Calculated properties

The nitrogen-indium pair (N_{O}–In_{Hf}) in monoclinic HfO2 (P21/c) (charge state +3, total spin 1/2, O site with CN = 3 (avg. O–Hf 2.08 Å), point group ≈ C1) was studied in HSE06, where its integrated spin density summed over all Hf sites equals 0.01 electrons, its integrated spin density summed over all In sites equals 0.00 electrons, its integrated spin density summed over all N sites equals 0.66 electrons and its integrated spin density summed over all O sites equals 0.33 electrons.